First-principles data

With DFT-r2SCAN, we obtain for a Ga atom (bonded to 4 O; 3.01 Å from the defect) at an O vacancy holding two H (charge 0; as two H on metals; the missing O was bonded to 1 In and 2 Ga; nearest metals Ga at 2.0 Å, In at 2.0 Å, Ga at 2.4 Å, Ga at 3.0 Å and Ga at 3.2 Å) in amorphous ternary oxide containing indium and gallium in a mole ratio of 1 to 5 (remark: such values missed their lab check; a learned potential made the glass; the sign means little, as η is near 1) a ⁷¹Ga C_Q of -15.7 MHz and a η (EFG) of 0.97. Calculations on an O atom (bonded to 4 In at 2.14 to 2.32 Å) in amorphous In-Ga oxide (In:Ga = 3:1) (defect-free, quenched sample 8) with r2SCAN with semicore states (remark: such values missed their lab check; a learned potential made the glass) yield an electric quadrupole coupling constant C_Q of the O-17 nucleus of -1.32 MHz. Calculations on a gold-on-silicon substitution in beta-silicon carbide (3C polytype, charge -2, spin 1/2, about Cs symmetry, nucleus: Si with 4 C at 1.84 to 1.91 Å, 1.84 Å from the atom with the most spin, mean of 2 alike) with DFT-HSE06 (remark: the isotropic part lacks core polarization) yield an A_iso(²⁹Si) of 18.0 MHz and an anisotropic HF interaction constant b for ²⁹Si (defined by A∥ = a + 2b) of -0.28 MHz. Calculations on Te on O's site in monoclinic HfO2 (space group P21/c) (charge +1, spin 1/2, on the O site with 3 Hf at a mean 2.08 Å, about C1 symmetry, nucleus: O with 4 Hf at 2.17 to 2.26 Å, 2.85 Å from the atom with the most spin) with DFT-HSE06 (remark: this charge is never the stable one) yield a PAW-sphere p spin population of the atom of 0.039 electrons. Calculations on the reaction Zn-O + CH3OH → Zn-OCH3 + H-O of one molecule with one Zn-O bond in InGaZnO4 glass (lowest identified by screening such bonds) with r2SCAN on r2SCAN+rVV10 geometries (remark: barely checked against measurements; a learned potential made the glass; probably about 0.2 eV too low, to judge by coupled cluster on molecules; the search is unsure in glasses with a metal; the molecule may have easier ways to react; a higher saddle may lie on the way) yield an ETS (vs. free gas + empty glass) of 1.33 eV. Calculations on interstitial Mg in MoC (space group P-6m2) with PBEsol on r2SCAN geometries (remark: not checked against measurements) yield a heat of solution of Mg from bulk magnesium of 8.14 eV. Calculations on an O atom (bonded to 3 In and 1 Zn; to 3 In without the defect; 3.33 Å from the defect) at interstitial H (charge -1; as H on metal; nearest metals Zn at 1.6 Å, Ga at 1.7 Å, Ga at 3.2 Å, Ga at 3.5 Å and Zn at 3.6 Å) in amorphous InGaZnO_x (In/Ga/Zn molar ratio 2/3/1) with DFT-r2SCAN (remark: not checked against measurements; a learned potential made the glass; usually not the lowest form at this charge; without the cell's charged background, about 0.2 eV higher per unit of positive charge; with the core hole its sign may differ) yield an O 1s XPS binding energy shift (initial-state approximation) referenced to the mean of all O sites in the defect-free film of -0.16 eV and an O 1s BE shift (initial state only, same atom, defective minus pristine) of 0.57 eV. Calculations on the reaction Hf(NMe2)3* + F* + HNMe2(g) → Hf(NMe2)4* + HF(g) at a top Hf atom (originally bonded to 6 F; already out on the surface, 6.3 Å from its lattice site) on fluorinated monoclinic HfO2(-111), with 18.3 F per nm² (in a rebuilt form of the surface, 1.31 nm² cell) with ωB97M-V//r2SCAN+rVV10 (remark: not checked against measurements; includes a rearrangement of the surface; the surface has many rebuilt forms, and lower ones may exist; the surface is metastable, as it has a lower form) yield a ΔE_uptake of the ligand of 0.57 eV.